compound, symmetry, theory, result
SrPtSi, P213, DFT-HSE06, calculated energy band gap 0.00 eV
Pb2TiVO6, #107, r2SCAN+U, nearest-neighbour V–O distance 1.66 Å; nearest-neighbour Ti–O distance 1.73 Å; nearest-neighbour Pb–O distance 2.43 Å
Ba2InTeSe5, #36, r2SCAN+rVV10, average Bader volume of Ba 27.3 Å3; average Bader volume of In 20.4 Å3; average Bader volume of Te 26.3 Å3; average Bader volume of Se 34.5 Å3
Mn2(SO4)(OH)2, #15, r2SCAN+U, antiferromagnetic ordering temperature 38 K; magnetic ordering temperature in the mean-field approximation 65 K; Weiss temperature -77 K; magnon bandwidth 7.3 meV; maximum magnon velocity 3.0 km s⁻¹; slowest magnon speed 1.2 km s⁻¹
V4MnRu, #123, DFT-r2SCAN, shear modulus G 106 GPa; Young's modulus E 257 GPa; Poisson ratio (ν) 0.22; mass density 7.61 g/cc; hydrostatic bulk modulus 150 GPa; universal anisotropy index A^U 0.16
Sc4SnGe2, #122, DFT-r2SCAN, average Bader volume of Sc 12.4 Å3; average Bader volume of Sn 36.1 Å3; average Bader volume of Ge 32.0 Å3
FeCu2Al4, #139, DFT-r2SCAN, "volume dependence of the magnetic moment, ∂ln m/∂ln V 1.64; hydrostatic bulk modulus 119 GPa"
CaGaTaO5, #15, DFT-r2SCAN, magnitude of the Ga quadrupole coupling constant 12.8 MHz; position of the highest-frequency peak in the gallium NQR spectrum 6.61 MHz; electric field gradient V_zz at Ta 13.9 ×10²¹ V/m²; η of the EFG at Ta 0.52; magnitude of the Ta quadrupole coupling constant 1068 MHz; position of the highest-frequency peak in the tantalum NQR spectrum 223 MHz